Simulation summary

Al₂CS in R3m, rhombohedral, (112̄0)-oriented surface, 5.1 Å thick layer by PBE -> E_vac − E_F 3.5 eV